First-principles data

1. bismuth niobate (P-1): DFT-r2SCAN formation energy -2.30 eV/atom
2. ordered MoTe0.5Se1.5 (P3m1): r2SCAN+rVV10 formation energy -0.62 eV/atom
3. KPd4Tl6 (I-42m): DFT-r2SCAN formation energy -0.21 eV/atom
4. NdPdBi2 (P4/nmm): r2SCAN+rVV10 formation energy -0.77 eV/atom
5. Y4Bi3 (I-43d): r2SCAN+rVV10 formation energy -0.96 eV/atom
6. AuGeTe (Pca21): r2SCAN+rVV10 formation energy -0.03 eV/atom
7. Mg4Mo2O9 (P-3c1): DFT-HSE06 formation energy -2.35 eV/atom
8. KInTe2 (I-42d): r2SCAN+rVV10 formation energy -0.81 eV/atom